Simulation summary

a free-standing (010) film of 6 cation layers cut from antipolar orthorhombic (Pbca) Hf0.5Zr0.5O2, indexed on a 10.0 × 5.2 × 5.1 Å cell, Hf and Zr in alternate planes, with 2 × (O replaced by NH) on each face per 51 Å² cell by r²SCAN+rVV10 (remark: not checked against measurements) => diagonal component of the surface stress tensor along the 5.06 Å cell edge (tension positive) -3.05 N/m, surface stress ⊥ 5.06 Å cell edge (+ tensile, − compressive) -4.88 N/m, magnitude of the surface shear stress along the 5.06 Å cell edge 0.19 N/m